Computed values

At the r²SCAN molecular dynamics level, one impact of a neutral 25 eV He atom on rearranged form of amorphous Si3N4 with NH2 and NH (incident along the normal, aimed at a point 0.1 Å from the highest Si atom, on a line that passes 0.60 Å from H 0.7 Å above the top and 0.66 Å from N at the top, slab at 0 K, depths below the host's highest atom, negative above it) (remark: one trajectory, not a mean; a learned potential made the glass) shows a PE gain (t = 95.1 fs) of 5.91 eV and a PE gain (t = 256.8 fs) of 4.09 eV.